DFT results

Formula  Symmetry  Method  Result
MgBeS2  P4_12_12, tetragonal  r2SCAN+rVV10  ρ 2.17 g/cm3; E_compound − E_competing phases 107 meV atom⁻¹; cohesive energy (E_coh) 4.33 eV/atom
CoFe2In3GaO10  R3m, rhombohedral  r2SCAN+U  ρ 6.18 g/cm3; E_compound − E_competing phases 18 meV atom⁻¹